Calculated properties

According to AM05, LaCoAl₅ (space group No. 123) (under an applied pressure of 6 GPa) has a volume of 17.1 Å³/atom.